First-principles data

γ''-NbNi$_{3}$ in I4/mmm, uniaxial [001] strain of +2%, laterally clamped; DFT (r2SCAN); mean nearest-neighbour (NN) spacing: 2.549 Å; shortest center-to-vertex distance in the Ni coordination polyhedron: 2.549 Å; longest Ni bond length in the first coordination shell: 2.613 Å